First-principles data

| compound | symmetry | case | method | remark | result |
|---|---|---|---|---|---|
| cubic indium oxide | - | N-Ge pair (N(O)–Ge(In)), charge +1, spin 1/2, on the In site with 6 O at a mean 2.18 Å, about C1 symmetry, nucleus: In with 5 O at 2.14 to 2.22 Å and 1 N at 2.21 Å, 2.21 Å from the atom with the most spin | r²SCAN on HSE06 geometries | this charge is never the stable one | CQ(¹¹⁵In) 127 MHz; Voronoi atomic spin population ρ -0.006 electrons |
| IGZO (InGaZnO₄) | No. 10 | O-Hf pair (Oᵢ–Hf(In)), Ga and Zn ordered in rows, charge +2, spin 1/2, on the In site with 6 O at a mean 2.19 Å, about Cs symmetry, nucleus: In with 6 O at 2.09 to 2.27 Å, 2.98 Å from the atom with the most spin, mean of 2 alike | HSE06 | - | CQ(¹¹⁵In) 181 MHz; ηQ 0.65; Voronoi atomic spin population ρ 0.005 electrons; spin-up minus spin-down s occupation in the atom's PAW sphere -0.002 electrons; p-orbital spin population in the atom's PAW sphere 0.002 electrons; Nd↑ − Nd↓ in the atom's PAW sphere 0.006 electrons |